According to r²SCAN+rVV10, HfCl4 adsorbed on a full inhibitor layer of iodoethane (bound by EtI → C2H4* + I* + ½ H2; 2.5 per nm²), less one molecule per cell, on bare Ru(0001) surface (A = 1.57 nm² per cell) has a shortest adsorbate–surface Cl–Ru distance (Cl of the adsorbate, Ru of the surface) of 2.49 angstrom, a shortest adsorbate–surface Hf–Ru distance (Hf of the adsorbate, Ru of the surface) of 2.49 angstrom, a height of the precursor Hf atom above the topmost heavy atom of the undisturbed layer of 0.1 angstrom and a total Bader charge of the adsorbed molecule of -0.49 e.